Calculated properties

crystal; case; functional; remark; result
hydroxylated hexagonal La2O3(0001), with 10.0 OH per nm²; "surface O atom (bonded to H and 2 La, and to Zr of the adsorbate; level with the adsorbate-free surface's top heavy atom) beside the adsorbed product of the step O-H* + O-Zr(NEtMe)3* → (O)2Zr(NEtMe)2* + HNEtMe (earlier: Zr(NEtMe)4 binds at O-H and loses NEtMe as HNEtMe), coverage 0.83 per nm²"; PBEsol ΔSCF on r2SCAN+rVV10 geometries; "its lab check passed, but had no case like this; one of several forms of this termination; the surface is metastable, as it has a lower form; the substrate's O line converged slowly; the product may have lower forms; a little less sure, as it converged slowly"; O 1s BE shift from the substrate signal 2.46 eV
ZB ZnO containing 8.33% manganese (cation basis); zero external stress, random alloy modelled by one Zn44Mn4O48 SQS; r2SCAN+rVV10; -; "crystal volume per cation-sublattice site 23.61 Å3; total spin magnetic moment per cell, from a ferromagnetic starting configuration 20 μB"
silicon-rich a-SiN:H ([H] = 13 at.%, cell composition Si52N56H16); reaction Si-H + HCl → Si-Cl + H2 of one molecule with one Si-H bond, at one 1.5 Å bond picked for a low transition state and for a low product, with the attacked Si bonded to 1 H, 2 N and 1 Si, and the leaving H to 1 Si; rev-vdW-DF2 on r2SCAN+rVV10 geometries; "not checked against measurements; the glass is a bond-switching model"; relative energy ΔE of the reactant complex (free gas + empty glass = 0) -0.34 eV
cyclo[CH2CH2CH2CH2CH2CH2CHCH]* dissociating to cyclo[CH2CH2CH2CHCH2CH2CHCH]* + H* on the θ-phase CuAl2(101) surface with Al/Cu termination; -; RPBE//rev-vdW-DF2; not checked against measurements; ΔE_rxn (species adsorbed separately) 0.49 eV
a-InGaO (In:Ga = 2:1); "O atom (bonded to 4 In; 2.99 Å from the defect) at an O vacancy (charge +2; the missing O was bonded to 2 In and 1 Ga; nearest metals Ga at 1.9 Å, In at 2.5 Å, In at 2.8 Å, In at 3.2 Å and In at 3.6 Å)"; LAK on r2SCAN geometries; "such values missed their lab check; a learned potential made the glass; includes a lasting rearrangement of the glass"; electric quadrupole coupling constant C_Q of the O-17 nucleus -1.52 MHz
gas-phase protolysis Ti(CH3)2Cp2 + HCOOH → Ti(HCOO)(CH3)2Cp + CpH; -; transition-state theory with Eckart tunneling on PBE0-D3(BJ)//ωB97X-D3(BJ); "the same calculation in ωB97M-V missed its lab check on rates; part of the path wasn't followed, so the barrier may be higher"; "decadic logarithm of the reaction rate constant in cm³ per molecule per second at 100 °C in the high-pressure limit -26.1; decadic logarithm of the reaction rate constant in cm³ per molecule per second at 200 °C in the high-pressure limit -23.8; decadic logarithm of the reaction rate constant in cm³ per molecule per second at 300 °C in the high-pressure limit -22.2; decadic logarithm of the reaction rate constant in cm³ per molecule per second at 400 °C in the high-pressure limit -21.0"
baddeleyite-type HfO2; O monovacancy next to a Si atom occupying a Hf lattice site (V_O–Si_Hf), O site, CN = 3 (Hf), d_avg = 2.08 Å, M = 0 μB (q = 0), 1 μB (q = -1); HISS; -; "generalized coordinate change ΔQ, charge states 0/-1 5.55 amu^½ Å; largest atom displacement on changing charge state, 0/-1 0.65 angstrom"
free-standing (101) slab of nonpolar orthorhombic (Pbcn) Hf0.5Zr0.5O2 with 8 cation layers; indexed using lattice parameters 4.9, 5.7 and 5.2 Å, alternating planes of hafnium and zirconium, uptake of 3 H2O per 41 Å² cell on each face; one-shot HSE06 on r2SCAN+rVV10 orbitals and geometries; "not checked against measurements; the bare film is only metastable; sensitive to the arrangement of H"; Δ(E_vac − E_VBM) relative to the bare film (bulk VBM, mean of the two faces) -0.90 eV